DFT results

1. In diffusion along the (11-22)[1-100] symmetric tilt grain boundary in hcp Ru: RPBE (remark: the same calculation in r2SCAN missed its lab check) energy of substitutional In relative to the lowest-energy In configuration there 0.00 eV, ΔE(In_Ru–V_Ru) vs. the lowest-energy In configuration there 1.61 eV